When Mo substituting for one Pd atom in the first layer of the Pd(111) surface is calculated with r2SCAN+rVV10 on rescaled rev-vdW-DF2 geometries (remark: the same calculation in rev-vdW-DF2 missed its lab check on pure metals), the reaction energy ΔE for host + Mo(s) → Mo-substituted host + Pd(s) is -0.40 eV and the seg. energy (ref. like site at depth 4.5 Å, negative favors this site) is 0.83 eV.
When a hydrogen interstitial (H$_\text{i}$) in Al$_{3}$Ni$_{2}$ (P$\bar{3}$m1, No. 164) is calculated with RPBE + defect scattering theory (remark: not checked against measurements), the Δρ$_{0}$,avg/c in the dilute limit is 3.25 μΩ cm per at.%.
We ran r²SCAN on Cl substituting for Ru at the metastable form of the coincidence interface of RuAl(110) with O-terminated α-quartz SiO2(0001) (substituting for Ru 0.2 Å from the interface plane, towards the SiO2, one solute atom per 1.26 nm², matched at 10:6 surface cells, rotated by 0°, SiO2 strained by 1.1% and -1%) (remark: not checked against measurements; an idealized interface, with no sites tried inside the SiO2; the partner has distorted; the clean interface may be only metastable; a lower, rearranged form isn't counted; the host has moments that may be an artifact; the interface was relaxed in a higher electronic state; the solute relaxes over 1 Å off that site) and found that its ΔE$_{seg}$ from a substitutional site in bulk RuAl (negative = attractive) is -4.70 eV.
When the reaction CH3N(CH3)CHCHN(CH3)CH3* + O* → CH3N(CH3)CHCN(CH3)CH3* + OH* on Co(0001) is calculated with RPBE//rev-vdW-DF2 (remark: not checked against measurements), the ΔE$_{rxn}$ (species adsorbed separately) is -0.02 eV.
When an O atom (of a hydroxyl; neighbours Zn at 2.12 Å (which has 4 O), In at 2.17 Å (5 O), In at 2.21 Å (6 O); H at 0.986 Å; 0.99 Å from the defect) at interstitial H (charge +1; as a hydroxyl; nearest metals In at 2.5 Å, Zn at 2.6 Å, In at 2.6 Å, Zn at 2.7 Å and Ga at 2.9 Å) in amorphous InGaZnO4 of low density (5.53 g/cm³) (1 eV broadening, energy scale calibrated to ZnO's measured peak) is calculated with r2SCAN with half a core hole (remark: such values missed their lab check; a learned potential made the glass; includes a lasting rearrangement of the glass), the leading-edge position of the O K-edge XAS at σ$_{abs}$ = 0.25 Mb is 533.33 eV, the normalized first moment of the O K-edge XAS spectrum over 528–548 eV is 539.97 eV and the O K-edge absorption peak energy (single peak) is 540.5 eV.
When the aqueous oxidation of the Si-Si bond of Si(OH)3-SiH3 (a cluster model of silicon) by H2O2 (6 further explicit waters, etchant at 1 mol/L, multistep oxidation) is calculated with ωB97M-V/C-PCM//B3LYP-D4 (remark: this method missed its lab check; the change with temperature is unreliable), the lg(k/s⁻¹) per bond from Eyring theory at 80 °C and c(etchant) = 1 mol/L is -3.5.
We ran transition-state theory on PBE0-D3(BJ) on the gas-phase reaction MoF5 + NH3 → MoF4(NH2) + HF (remark: not checked against measurements; the reactants first form a complex; the barrier from the reactants' complex may be much higher) and found that its log10 of the effective first-order rate constant in s⁻¹ for 100 Pa of coreactant at 200 °C is 2.4, its log10 of the effective first-order rate constant in s⁻¹ for 100 Pa of coreactant at 300 °C is 2.3 and its log10 of the effective first-order rate constant in s⁻¹ for 100 Pa of coreactant at 400 °C is 2.3.
When hafnium-site chromium (Cr$_\text{Hf}$) in ordered Hf$_{0.5}$Zr$_{0.5}$O$_{2}$ (Pc, No. 7) (chemically ordered alloy, most stable configuration at every charge state) is calculated with HSE06 (remark: not checked against measurements), the defect relaxation volume for q = 0 is -2.7 Å^3.
We ran PBEsol on germanium at a substitutional site (Ge$_\text{W}$) in W (Im$\bar{3}$m, No. 229) (remark: this method missed its lab check) and found that its principal value of the isotropic elastic dipole tensor, P (positive = expansive) is -2.8 eV.
When the reaction SiH3N(CH3)2* → SiH2N(CH3)2* + H* on Si-terminated ZrSi2(021) (axes c < a < b) is calculated with rev-vdW-DF2 (remark: this method missed its lab check; DFT didn't follow the whole path), the activation energy (E$_{a}$) relative to the adsorbed reactant state is 0.31 eV and the E$_{a}$,app (from the gas-phase reactant) is -0.86 eV.
When an O atom (bonded to 1 In, 1 Ga and 1 Zn; 1.87 Å from the defect) at interstitial H (charge -1; as a hydroxyl; nearest metals Ga at 2.4 Å, Zn at 2.5 Å, Zn at 2.5 Å, Ga at 2.8 Å and In at 3.0 Å) in amorphous oxide with a metal composition of In:Ga:Zn = 1:4:1 is calculated with HSE06 on r2SCAN geometries (remark: such values missed their lab check; a learned potential made the glass; it may ionize in a larger cell; metals trap two of the electrons, and in HSE06 such forms are almost never as stable as charge +1), the ¹⁷O quadrupolar coupling constant C_Q is 3.20 MHz.
When SiBr$_{3}$I on the Si-terminated (10$\bar{1}$2) surface of NbSi$_{2}$ is calculated with optB88-vdW//rev-vdW-DF2 (remark: the same calculation in rev-vdW-DF2 missed its lab check), the adsorption energy (negative values indicate binding) is -0.74 eV and the formation energy (gas-phase reference states: HBr, SiH$_{4}$, HI, H$_{2}$) is -3.74 eV.
We ran HSE06-D3(BJ)//r2SCAN+rVV10 on the etch step *Hf + *OH + HF(g) + H2O(g) → *Hf-F + H2O(g) + H2O(g) (HF turning OH into H2O, with H2O as the proton's relay) on monoclinic HfO$_{2}$(001) with 7.6 bridging OH nm⁻² (A = 1.06 nm² per surface cell) (remark: not checked against measurements; a better way to the gas may need less; a lower path may exist; the barrier may be largely the molecule's release from another site) and found that its maximum energy climb along the path through desorption, from any state to a later one is 1.76 eV.
We ran r2SCAN+rVV10 on the etch step (*N)2(*NH)SiF + H2O(g) → (*N)2SiF(OH)···*NH2 (H2O adding across the Si-N back bond (to *NH)) on β-Si$_{3}$N$_{4}$(0001) at surface densities of 6.0 F nm⁻² and 6.0 NH nm⁻² (1.50 nm² slab model) (remark: one edge is a state of the slab's back) and found that its E$_{HOMO}$ − E$_{vac}$ of the slab before reaction is -6.26 eV and its lowest unoccupied level of the slab relative to the vacuum level before reaction is -1.67 eV.
When Ni on Al's site in Al3Ti (I4/mmm) (the 4d Al site, D022 structure) is calculated with PBEsol + defect scattering theory (remark: not checked against measurements), the Δρ$_{0}$,avg/c in the dilute limit is 17.4 μΩ cm per at.%.
When P on Ge's site next to Sb on Si's site in zinc-blende SiGe (F-43m) (an ordered alloy, in its lowest form at each charge) is calculated with DD-r2SCAN (remark: not checked against measurements), the defect relaxation volume for q = 0 is 9.5 Å^3, the biaxial strain coefficient of the formation energy, (001) plane, tensile strain positive, charge state q = 0 is -67 meV/%, the lowest slope of formation energy vs. tensile strain among defect orientations, uniaxial stress along [110], charge 0 is -70 meV/% and the strain derivative of the defect formation energy for uniaxial stress along [110] (tensile strain positive), charge state 0, maximum over defect orientations is 6 meV/%.